At the HSE level, the point defect V$_{Cu}^{0}$ (6-fold site) in Cu5 La1 (space group F$\bar{4}$3m, #216) (24-site supercell) shows a density of states within about 0.4 eV of the Fermi level of 0.379 states/eV per atom.
According to r2SCAN+rVV10, the (100) surface of Ba4Ag2O (space group P21/m) (14.6 Å film) (remark: doubtful: it includes the strain energy of another functional's geometry) has a surface energy of 0.6 J/m².
According to MACE-MPA-0 (machine-learned potential), B1 Ga1 Na2 O4 (space group I$\bar{4}$, #82) has an elastic constant C44 of 72.39 GPa, a highest zone-centre vibration of the computed cell of 815.9 cm⁻¹, a Poisson's ratio (Hill average) of 0.281, a longitudinal speed of sound in a polycrystal of 6.621 km/s, a transverse speed of sound in a polycrystal of 3.651 km/s and an elastic Debye temperature of 543.2 K.
According to MACE-MPA-0 (machine-learned potential), the point defect Nb$_{Ta}$ in Ni6 Ta1 Zn1 (space group P4/mmm, #123) (site fraction 1/4) has a substitution energy of 0.3 eV.
According to HSE06+D3, Al1 As1 S1 Si1 (space group P3m1, #156) has a mean electron effective mass of 0.56 electron masses.
According to HSE, the point defect Sc$_{In}^{0}$ (site 3 of 4) in ordered Sc$_{0.125}$In$_{0.875}$N (space group C2/m, #12) (32-atom host supercell, chemical potentials taken from the elemental phases) (remark: doubtful: it includes the strain energy of another functional's geometry) has a formation energy of -4.4 eV.
According to TM, the (100) surface of Pt7Ag5 (space group P2/m) (17.8 Å film) has a density of states within about 0.2 eV of the Fermi level of 0.905 states/eV per atom.
According to GGA-PBEsol, the point defect Al$_{Si}$ in a sheet of Si1 Te1 (site fraction 1/18) (remark: doubtful) has a substitution energy of -0.3 eV.
According to GGA-PBEsol, the ordered Mg$_{0.25}$Cd$_{0.5}$Hg$_{0.25}$Te(11$\bar{2}$0) surface (space group R3m, #160) (6.9 Å slab) has a theoretical smallest direct gap of 1.452 eV.
At the SCAN level, the point defect Bi$_{Te}$ in Cs2 O3 Te1 (space group P3, #143) (site fraction 1/6) (remark: doubtful: it includes the strain energy of another functional's geometry) shows a substitution energy of 2.7 eV.
At the HSE level, the O4 Sb1 Sc1(001) surface (space group P2$_1$/c, #14) (5.3 Å slab) shows a theoretical smallest direct gap of 3.972 eV.
At the rev-vdW-DF2 level, ordered BiSbSTe$_{1.5}$Se$_{0.5}$ (space group Cm, #8) shows a formation energy of -0.2 eV per atom.
According to LDA, irarsite (IrAsS) (space group P2$_1$3, #198) has a theoretical band gap of 1.6 eV.
At the GGA-PBEsol level, Fe3 Ni8 Pt1 (space group P2/m, #10) shows a density of states within about 0.4 eV of the Fermi level of 0.891 states/eV per atom, a spin polarisation near the Fermi level of -57.80 % and a largest spin moment on one atom of 2.921 μB.
According to BEEF-vdW, a two-dimensional crystal of Ga1 In5 Se5 Te1 (remark: doubtful) has an electron affinity of 4.6 eV.
At the HSE level, the Al2 Nb1 Ni1 Ru2(010) surface (space group Amm2, #38) (6.3 Å slab) shows a density of states within about 0.2 eV of the Fermi level of 0.464 states/eV per atom.
According to GAM, the Ga2 O7 Ti2(010) surface (space group P2$_1$/c, #14) (14.7 Å slab) (remark: doubtful: it includes the strain energy of another functional's geometry) has a surface energy of 0.8 J/m².
At the r2SCAN+D3(BJ) level, Hf1 Pt4 S4 Se6 (space group Cm, #8) shows a lattice constant a of 30.94 Å, a lattice constant b of 3.648 Å, a lattice constant c of 5.728 Å, a density of 8.022 g/cm³, a mean distance to the nearest neighbour of 2.452 Å and a β of the conventional cell of 91.61 °.
At the MS1 level, Pd3B (space group Pnma) shows a density of states within about 0.4 eV of the Fermi level of 0.389 states/eV per atom.
At the HSE level, the Ag1 La8 Sn2(010) surface (space group C2/m, #12) (8.0 Å slab) (remark: doubtful: it includes the strain energy of another functional's geometry) shows a surface energy of 0.8 J/m².
According to rev-vdW-DF2, the Ag1 Cu4(001) surface (space group C2/m, #12) (8.2 Å slab) has a work function of 4.7 eV.
According to HSE, the point defect Bi$_{Hf}$ in monoclinic HfMo$_2$O$_8$ (space group C2/c, #15) (site fraction 1/4) (remark: doubtful: it includes the strain energy of another functional's geometry) has a substitution energy of 9.2 eV.
According to vdW-DF3-opt1, the Ag4 Pd3(100) surface (space group Immm, #71) (7.0 Å slab) has a density of states within about 0.2 eV of the Fermi level of 0.477 states/eV per atom.
At the r2SCAN+SOC level, a sheet of AlSiTe (space group R-3m) (2 layers) shows an ionization potential of 4.8 eV.